* anatase TiO2, Fe_Ti, net spin 4 μB at charge 0 and 5 μB at charge -1: DD-r2SCAN + one-dimensional multiphonon theory with HSE06 coupling (remark: other routes probably dominate; depends on where the coupling is taken; such values missed their lab check badly, and real capture can be far faster) electron capture cross section by direct multiphonon emission at room temperature for the defect in charge state 0 2.1e-21 cm²
* GaN, (Vac_N–Fe_Ga) defect complex, net spin 4 μB at charge +2 and 5 μB at charge +1: DD-r2SCAN + one-dimensional multiphonon theory with HSE06 coupling (remark: other routes probably dominate; such values missed their lab check badly, and real capture can be far faster) electron capture cross section by direct multiphonon emission at room temperature for the defect in charge state +2 1.1e-20 cm²
* GaAs, (Vac_As–B_Ga) defect complex, net spin 1 μB at charge 0 and 0 μB at charge -1, in a metastable form at charge 0: HSE06 + one-dimensional multiphonon theory (remark: the same atoms are lower as another defect; a lower electronic state was found; the pair isn't bound at some charges; one vibration describes it poorly; such values missed their lab check badly, and real capture can be far faster) electron capture cross section by direct multiphonon emission at room temperature for the defect in charge state 0 2.5e-14 cm², electron capture cross section by direct multiphonon emission at 150 K for the defect in charge state 0 3.9e-14 cm², electron capture cross section by direct multiphonon emission at 450 K for the defect in charge state 0 1.8e-14 cm², direct multiphonon electron capture coefficient at room temperature for the defect in charge state 0 1.2e-06 cm³/s, thermal activation energy of σn near 300 K, electron capture at q = 0 -0.02 eV
* monoclinic HfO2 (P21/c, no. 14), (Si_Hf–Nb_Hf) defect complex, net spin 1 μB at charge 0 and 2 μB at charge -1, in a metastable form at charge 0: DD-r2SCAN + one-dimensional multiphonon theory with HSE06 coupling (remark: from an extrapolated curve; such values missed their lab check badly, and real capture can be far faster) electron capture cross section by direct multiphonon emission at room temperature for the defect in charge state 0 1.1e-17 cm²
* HfZrO4 (Pc), N on O's site, on the O site with 1 Hf + 2 Zr neighbours at a mean 2.11 Å, net spin 0 μB at charge +3 and 1 μB at charge +2, in a metastable form at charge +2: HISS + one-dimensional multiphonon theory with HSE06 coupling (remark: it has rearranged away from the named sites; a lower electronic state was found; the carrier changes its orbital on the way; one vibration describes it poorly; the host also self-traps holes; such values missed their lab check badly, and real capture can be far faster) direct nonradiative multiphonon hole capture cross section at room temperature, initial charge state +2 3.2e-19 cm²
* AlN, Ir_Al, net spin 0 μB at charge +2 and 1 μB at charge +1: r2SCAN + one-dimensional multiphonon theory with HSE06 coupling (remark: other routes probably dominate; such values missed their lab check badly, and real capture can be far faster) direct nonradiative multiphonon hole capture cross section at room temperature, initial charge state +1 4.7e-22 cm²
* 3C-SiC (F-43m, no. 216), Cu_Si, net spin 2 μB at charge +1 and 3 μB at charge 0: DD-r2SCAN + one-dimensional multiphonon theory with HSE06 coupling (remark: the spin is unsure; from an extrapolated curve; such values missed their lab check badly, and real capture can be far faster) direct nonradiative multiphonon hole capture cross section at room temperature, initial charge state 0 4.9e-15 cm²
* InGaZnO4 (P2/m), Al on Zn's site next to interstitial O, with its cations ordered, net spin 1 μB at charge 0 and 0 μB at charge -1: HISS + one-dimensional multiphonon theory with HSE06 coupling (remark: one charge is never the lowest (negative U); depends on where the coupling is taken; such values missed their lab check badly, and real capture can be far faster) electron capture cross section by direct multiphonon emission at room temperature for the defect in charge state 0 3.3e-16 cm²
* Si2N2O (Cmc21), Ni on Si's site, net spin 5 μB at charge +1 and 4 μB at charge 0: HISS + one-dimensional multiphonon theory with HSE06 coupling (remark: the spin is unsure; near or past the s-wave limit, so it only shows fast capture; such values missed their lab check badly, and real capture can be far faster) direct nonradiative multiphonon hole capture cross section at room temperature, initial charge state 0 3.4e-14 cm²
* α-quartz SiO2, (F_i–N_O) defect complex, net spin 1 μB at charge -1 and 0 μB at charge -2: HSE06 + one-dimensional multiphonon theory (remark: it has rearranged away from the named sites; the pair isn't bound at some charges; one vibration describes it poorly; the repulsion is overstated; depends on where the coupling is taken; such values missed their lab check badly, and real capture can be far faster) electron capture cross section by direct multiphonon emission at room temperature for the defect in charge state -1 6.3e-20 cm², electron capture cross section by direct multiphonon emission at 150 K for the defect in charge state -1 2.4e-21 cm², electron capture cross section by direct multiphonon emission at 450 K for the defect in charge state -1 3.3e-19 cm², direct multiphonon electron capture coefficient at room temperature for the defect in charge state -1 1e-12 cm³/s, thermal activation energy of σn near 300 K, electron capture at q = -1 0.11 eV
* cubic diamond (C), C_i, net spin 1 μB at charge -1 and 0 μB at charge -2, in a metastable form at charge -1: HISS + one-dimensional multiphonon theory with HSE06 coupling (remark: other routes probably dominate; such values missed their lab check badly, and real capture can be far faster) electron capture cross section by direct multiphonon emission at room temperature for the defect in charge state -1 1.5e-21 cm²
* bixbyite In2O3 (Ia-3), Ga on In's site next to a vacancy of In, on the In site with 6 O neighbours at a mean 2.19 Å and the In site with 6 O neighbours at a mean 2.19 Å, net spin 2 μB at charge +1 and 1 μB at charge 0: DD-r2SCAN + one-dimensional multiphonon theory with HSE06 coupling (remark: the same atoms are lower as another defect; the host also self-traps holes; from an extrapolated curve; such values missed their lab check badly, and real capture can be far faster) direct nonradiative multiphonon hole capture cross section at room temperature, initial charge state 0 1.4e-15 cm²
* β-Ga2O3 (C2/m, no. 12), (H_i–Vac_O) defect complex, on the O site with 3 Ga neighbours at a mean 1.91 Å, net spin 1 μB at charge +2 and 0 μB at charge +1, in a metastable form at charge +1: HSE06 + one-dimensional multiphonon theory (remark: one charge is never the lowest (negative U); the pair isn't bound at some charges; such values missed their lab check badly, and real capture can be far faster) electron capture cross section by direct multiphonon emission at room temperature for the defect in charge state +2 4.5e-14 cm², electron capture cross section by direct multiphonon emission at 150 K for the defect in charge state +2 3.1e-14 cm², direct multiphonon electron capture coefficient at room temperature for the defect in charge state +2 1e-06 cm³/s, thermal activation energy of σn near 300 K, electron capture at q = +2 0.03 eV
* zinc-blende SiGe (F-43m), B on Si's site next to a vacancy of Si, an ordered alloy, net spin 1 μB at charge 0 and 2 μB at charge -1: r2SCAN + one-dimensional multiphonon theory with HSE06 coupling (remark: the spin is unsure; the carrier changes its orbital on the way; from an extrapolated curve; other routes probably dominate; such values missed their lab check badly, and real capture can be far faster) direct nonradiative multiphonon hole capture cross section at room temperature, initial charge state -1 2.8e-17 cm²
* ZnO, (Vac_Zn–F_O) defect complex, net spin 1 μB at charge 0 and 0 μB at charge -1: DD-r2SCAN + one-dimensional multiphonon theory with HSE06 coupling (remark: the carrier changes its orbital on the way; such values missed their lab check badly, and real capture can be far faster) electron capture cross section by direct multiphonon emission at room temperature for the defect in charge state 0 1.3e-19 cm²
* MgO (Fm-3m), Ga on Mg's site, net spin 1 μB at charge 0 and 0 μB at charge -1: HSE06 + one-dimensional multiphonon theory (remark: one charge is never the lowest (negative U); near or past the s-wave limit, so it only shows fast capture; such values missed their lab check badly, and real capture can be far faster) electron capture cross section by direct multiphonon emission at room temperature for the defect in charge state 0 1.6e-13 cm², electron capture cross section by direct multiphonon emission at 150 K for the defect in charge state 0 2.4e-13 cm², electron capture cross section by direct multiphonon emission at 450 K for the defect in charge state 0 1.2e-13 cm², direct multiphonon electron capture coefficient at room temperature for the defect in charge state 0 3.1e-06 cm³/s, thermal activation energy of σn near 300 K, electron capture at q = 0 -0.02 eV
* beta-Si3N4 (P63/m, no. 176), (Ti_Si–Mg_Si) defect complex, net spin 1 μB at charge -1 and 0 μB at charge -2: DD-r2SCAN + one-dimensional multiphonon theory with HSE06 coupling (remark: from an extrapolated curve; such values missed their lab check badly, and real capture can be far faster) direct nonradiative multiphonon hole capture cross section at room temperature, initial charge state -2 3.1e-15 cm²
* diamond-cubic Ge (Fd-3m), As on Ge's site next to C on Ge's site, net spin 0 μB at charge +1 and 1 μB at charge 0: HSE06 + one-dimensional multiphonon theory (remark: a lower electronic state was found; the pair isn't bound at some charges; other routes probably dominate; such values missed their lab check badly, and real capture can be far faster) direct nonradiative multiphonon hole capture cross section at room temperature, initial charge state 0 6.9e-20 cm², direct nonradiative multiphonon hole capture cross section at T = 150 K, initial charge state 0 2.1e-20 cm², direct nonradiative multiphonon hole capture cross section at T = 450 K, initial charge state 0 8.8e-20 cm², direct multiphonon hole capture coefficient at room temperature for the defect in charge state 0 1.3e-12 cm³/s, Ea of the hole-capture cross-section σp(T) around 300 K (initial charge state q = 0) 0.02 eV
* tetragonal TiSrO3 (I4/mcm, no. 140), Cu_Ti, net spin 0 μB at charge +1 and 1 μB at charge 0: DD-r2SCAN + one-dimensional multiphonon theory with HSE06 coupling (remark: a lower electronic state was found; depends on the cell's size; may include a distortion of the host itself; other routes probably dominate; such values missed their lab check badly, and real capture can be far faster) electron capture cross section by direct multiphonon emission at room temperature for the defect in charge state +1 5.2e-22 cm²
* cubic Y2O3, vanadium at the Y position, on the Y site with 6 O neighbours at a mean 2.28 Å, net spin 0 μB at charge +2 and 1 μB at charge +1: HISS + one-dimensional multiphonon theory with HSE06 coupling (remark: the host also self-traps holes; such values missed their lab check badly, and real capture can be far faster) direct nonradiative multiphonon hole capture cross section at room temperature, initial charge state +1 2.1e-20 cm²
* diamond cubic Si (Fd-3m), B on Si's site next to interstitial Mn, net spin 5 μB at charge +1 and 4 μB at charge 0: r2SCAN + one-dimensional multiphonon theory with HSE06 coupling (remark: other routes probably dominate; such values missed their lab check badly, and real capture can be far faster) direct nonradiative multiphonon hole capture cross section at room temperature, initial charge state 0 7.6e-18 cm²
* AlAs, Al_As, net spin 1 μB at charge -1 and 0 μB at charge -2: HISS + one-dimensional multiphonon theory with HSE06 coupling (remark: other routes probably dominate; depends on where the coupling is taken; such values missed their lab check badly, and real capture can be far faster) electron capture cross section by direct multiphonon emission at room temperature for the defect in charge state -1 4.5e-22 cm²
* monoclinic ZrO2 (P21/c), interstitial N, net spin 1 μB at charge -2 and 0 μB at charge -3: DD-r2SCAN + one-dimensional multiphonon theory with HSE06 coupling (remark: one charge is never the lowest (negative U); the carrier changes its orbital on the way; the host also self-traps holes; from an extrapolated curve; other routes probably dominate; such values missed their lab check badly, and real capture can be far faster) direct nonradiative multiphonon hole capture cross section at room temperature, initial charge state -3 4.1e-19 cm²
* 2H-WSe2, Vac_W, net spin 2 μB at charge 0 and 3 μB at charge -1, in a metastable form at charge 0: r2SCAN + one-dimensional multiphonon theory with HSE06 coupling (remark: the spin is unsure; the carrier changes its orbital on the way; from an extrapolated curve; other routes probably dominate; such values missed their lab check badly, and real capture can be far faster) direct nonradiative multiphonon hole capture cross section at room temperature, initial charge state -1 1.8e-16 cm²